Calculated properties

hybrid DFT (HSE06) run on ZrTa2C [No. 65] (remark: doubtful: the cell is unstable against strain in DFT) finished: polycrystalline shear modulus in the Voigt-Reuss-Hill approximation = 58.97 GPa, Young's modulus (Voigt–Reuss–Hill average) = 160.2 GPa, Voigt-Reuss-Hill Poisson ratio ν_VRH = 0.359, polycrystalline longitudinal sound velocity = 4.738 km s⁻¹, polycrystalline transverse sound velocity = 2.224 km s⁻¹, θD^el = 294.6 K
DFT (PBEsol) run on GaAl6As5Sb2 [No. 160] finished: polycrystalline shear modulus in the Voigt-Reuss-Hill approximation = 35.70 GPa, Young's modulus (Voigt–Reuss–Hill average) = 90.45 GPa, stiffness matrix element C11 = 117.8 GPa, stiffness matrix element C12 = 40.07 GPa, stiffness matrix element C13 = 34.23 GPa
PET-OMAD-S (machine-learned potential) run on ZrTe4 [No. 124] finished: polycrystalline shear modulus in the Voigt-Reuss-Hill approximation = 22.54 GPa, Young's modulus (Voigt–Reuss–Hill average) = 54.52 GPa, stiffness matrix element C11 = 77.11 GPa, stiffness matrix element C12 = 9.47 GPa, stiffness matrix element C13 = 7.73 GPa, stiffness matrix element C33 = 77.43 GPa
Stillinger-Weber (force field) run on ordered Zn0.75Hg0.25Se [No. 8] finished: polycrystalline shear modulus in the Voigt-Reuss-Hill approximation = 27.29 GPa, Young's modulus (Voigt–Reuss–Hill average) = 72.09 GPa, highest zone-center phonon frequency of the computed cell = 327.2 cm^-1, ΔE_mix vs. P63mc ZnSe and P63mc HgSe = 12.53 meV/atom, Voigt-Reuss-Hill Poisson ratio ν_VRH = 0.321, polycrystalline longitudinal sound velocity = 4.097 km s⁻¹
PET-MAD-S 1.6 (machine-learned potential) run on Li2GeSSe2 [Imm2] (remark: doubtful: the cell is unstable against strain in DFT) finished: polycrystalline shear modulus in the Voigt-Reuss-Hill approximation = 11.74 GPa, Young's modulus (Voigt–Reuss–Hill average) = 31.59 GPa, Voigt-Reuss-Hill Poisson ratio ν_VRH = 0.346, polycrystalline longitudinal sound velocity = 3.811 km s⁻¹, polycrystalline transverse sound velocity = 1.851 km s⁻¹, θD^el = 219.8 K
PET-OMat-S (machine-learned potential) run on CaLuRh2 [No. 123] finished: polycrystalline shear modulus in the Voigt-Reuss-Hill approximation = 39.13 GPa, Young's modulus (Voigt–Reuss–Hill average) = 101.5 GPa, stiffness matrix element C11 = 153.6 GPa, stiffness matrix element C12 = 54.84 GPa, stiffness matrix element C13 = 46.70 GPa, stiffness matrix element C33 = 145.9 GPa
PET-MAD-S 1.6+D3(BJ) (machine-learned potential) run on InSiS3 [No. 162] finished: polycrystalline shear modulus in the Voigt-Reuss-Hill approximation = 20.18 GPa, Young's modulus (Voigt–Reuss–Hill average) = 51.19 GPa, stiffness matrix element C11 = 122.1 GPa, stiffness matrix element C12 = 38.57 GPa, stiffness matrix element C13 = 10.15 GPa, stiffness matrix element C33 = 36.60 GPa
DFT (PBEsol) run on Rb2InBiI6 [No. 148] finished: polycrystalline shear modulus in the Voigt-Reuss-Hill approximation = 4.06 GPa, Young's modulus (Voigt–Reuss–Hill average) = 11.03 GPa, stiffness matrix element C11 = 20.13 GPa, stiffness matrix element C12 = 11.17 GPa, stiffness matrix element C13 = 10.85 GPa
SevenNet-l3i5 (machine-learned potential) run on LaZnAuAg [No. 160] finished: polycrystalline shear modulus in the Voigt-Reuss-Hill approximation = 18.86 GPa, Young's modulus (Voigt–Reuss–Hill average) = 52.00 GPa, stiffness matrix element C11 = 118.8 GPa, stiffness matrix element C12 = 66.88 GPa, stiffness matrix element C13 = 56.80 GPa, stiffness matrix element C33 = 73.27 GPa
PET-OMat-S (machine-learned potential) run on ordered Mg0.5Hg0.25Zn0.25Se [No. 156] finished: polycrystalline shear modulus in the Voigt-Reuss-Hill approximation = 16.63 GPa, Young's modulus (Voigt–Reuss–Hill average) = 44.51 GPa, stiffness matrix element C11 = 69.13 GPa, stiffness matrix element C12 = 36.34 GPa, stiffness matrix element C13 = 31.15 GPa, stiffness matrix element C33 = 77.70 GPa
MACE-MPA-0+D3(BJ) (machine-learned potential) run on ordered BiBr2I0.5Cl0.5 [No. 8] finished: polycrystalline shear modulus in the Voigt-Reuss-Hill approximation = 5.41 GPa, Young's modulus (Voigt–Reuss–Hill average) = 13.62 GPa, Voigt-Reuss-Hill Poisson ratio ν_VRH = 0.260
PET-MAD-S 1.6 (machine-learned potential) run on Ca3S2Se [No. 164] finished: polycrystalline shear modulus in the Voigt-Reuss-Hill approximation = 38.85 GPa, Young's modulus (Voigt–Reuss–Hill average) = 94.81 GPa, stiffness matrix element C11 = 105.7 GPa, stiffness matrix element C12 = 28.51 GPa, stiffness matrix element C13 = 35.11 GPa, stiffness matrix element C33 = 99.46 GPa